Computed values

crystal; case; functional; remark; result
amorphous SiO2 with 4.1 OH per nm²; "band of the rock of CH3 bonded to Si (the 2nd highest in wavenumber of 3 such; one mode per cell) at the reacting site after the step O-H* + O-SiMe2(NMe2)* → (O)2SiMe2* + HNMe2 (earlier: SiMe2(NMe2)2 binds at O-H and loses NMe2 as HNMe2), 1.5 nm² cell"; r2SCAN+rVV10; "not checked against measurements; one small patch, and a learned potential made the glass; the product may have lower forms"; infrared intensity (per cell, field normal to the surface) 0.0 km/mol
β-Si₃N₄(0001) with 6.0 NH₂/nm² and 6.0 NH/nm²; "band of the C-C stretch of CH2 bonded to C and Si (mixed with the rock of CH3 bonded to C; the higher in wavenumber of 2 such; one mode per cell) at the reacting site after the step N-H* + Si(nPr)Cl3 → N-Si(nPr)Cl2* + HCl, in-plane cell area of 1.5 nm²"; rev-vdW-DF2; "not checked against measurements; the product may have lower forms"; infrared intensity (per cell, field normal to the surface) 0.0 km/mol
otherwise clean Si(001)-(2×1) surface; band of the bend of SiH bonded to Ge and two Si (2 modes per cell) at the reacting site after the step SiH2* → SiH* + H* (bridging neighbouring atoms of two dimers in one row (Ge and Ge)), in-plane cell area of 2.4 nm²; PBEsol; "not checked against measurements; the product may have lower forms"; infrared intensity (per cell, field normal to the surface) 0.0 km/mol
amorphous InGaZnO₄ with 6.9 OH/nm²; "band of the bend of OH bonded to two Zn (the higher in wavenumber of 2 such; one mode per cell) at the reacting site after the step O-H* + MoO2Cl2 → O-MoO2Cl* + HCl, in-plane cell area of 1.2 nm²"; PBEsol; "not checked against measurements; one small patch, and a learned potential made the glass; the product may have lower forms"; infrared intensity (per cell, field normal to the surface) 0.2 km/mol
Ru(0001), with a quarter layer of O in hcp hollows (2×2); band of the rock of CH2 bonded to C and two Ru (one mode per cell) at the reacting site after the step ZnEt2 → ZnEt* + Et*, 1.0 nm² cell; rev-vdW-DF2; "not checked against measurements; the product may have lower forms"; infrared intensity (per cell, field normal to the surface) 1.1 km/mol
Al₂O₃(0001) (α phase, bare surface); "band of the rock of CH3 bonded to Si (the highest in wavenumber of 4 such; 3 modes per cell) at the reacting site after the step SiMe3Cl → SiMe3* + Cl*, in-plane cell area of 1.4 nm²"; PBEsol; "not checked against measurements; other bonds also changed, which the equation doesn't show; the product may have lower forms; rough, from few k-points"; infrared intensity (per cell, summed over both in-plane directions) 450 km/mol